| Compound | Space group | Theory | Result | lab value |
|---|---|---|---|---|
| tetragonal CrMn<sub>4</sub>Nb<sub>5</sub> | P4/mmm | PBEsol | E<sub>form</sub> -0.12 eV per atom | - |
| trigonal sodium fluorotitanate | P-31m | PBEsol | D<sub>calc</sub> 2.956 g/cm^3; avg. NN distance r<sub>NN</sub> 1.975 Å; lattice parameter a 5.401 Å; c lattice constant 4.622 Å; average distance from the Na site to its 6 nearest neighbors 2.301 Å | Na2TiF6 (hexagonal, P-3m1): density = 2.78 g/cm³ |
| MgIrNiIn | F-43m | rSCAN | V/N 15.2 Å3/atom | - |
| trigonal N<sub>6</sub>VW<sub>5</sub> | P3m1 | MACE-MPA-0 (machine-learned potential) | E<sub>form</sub> -0.28 eV per atom | - |